DFT results

Task: estimate the r²SCAN+SOC result for a neutral vacancy on the Pt sublattice in CaPt3Al2 (P6/mmm, no. 191) (36-atom cell).
Answer: density of states within about 0.4 eV of the Fermi energy 0.299 states/eV per atom